Computed values

wurtzite beryllium oxide [P6_3mc], copper diffusing interstitially, path: the lowest for long-range travel within one plane, charge 0 by r2SCAN (remark: not checked against measurements) => migration energy barrier 0.71 eV